| crystal | case | theory | mean distance from H to 3 Mg neighbours (for the defect's H) [Å] | bond length F-H (at the defect) [Å] |
|---|---|---|---|---|
| periclase (magnesium monoxide) | fluorine substituting for oxygen adjacent to the hydrogen interstitial, charge 0, C3v symmetry | RPBE at r2SCAN's lattice | 1.755 | 1.890 |